- reidite (ZrSiO4) (space group I41/a): DFT (r2SCAN) lowest optical phonon at the zone centre (negative if imaginary) 200.0 cm⁻¹, mean electronic relative permittivity 4.227, long-wavelength refractive index (mean over directions) 2.056, birefringence (extraordinary less ordinary index) -0.011 [measured: ZrSiO4 (phase not stated): electronic permittivity 3.8 (from refractive index squared), refractive index 1.96 (mean index); ZrSiO4 (zircon, I41/amd): size of the birefringence 0.062 (single crystal)]
- TaPd6Al (space group P4/mmm): EAM (force field) lowest optical phonon at the zone centre (negative if imaginary) 84.75 cm⁻¹